Calculated properties

DFT (LDA) gives the (001) surface of HfS2 [Fd-3m] (7.7 Å film) an E_vac − E_VBM of 6.0 eV.
DFT-PBEsol gives the (100) face of SmRu2Si2 [I4/mmm, no. 139] (4.2 Å thick) a calculated bandgap energy of 0.0 eV.
rev-vdW-DF2 gives a two-dimensional structure of Zr2TaSe5Te [Cm, no. 8] (2 layers thick) (remark: doubtful) an electron work function of 5.1 eV.
PBEsol+D3 predicts that a sheet of Sn2GeSe6 [C2/m] (2 layers) has an electron affinity (EA) of 5.4 eV.